First-principles data

PtAl2 (Fm-3m), fluorite-type structure, in biaxial tension in (100), equal strains in the plane, free along its normal
functional: r2SCAN meta-GGA
biaxial modulus (at small strain): 162 GPa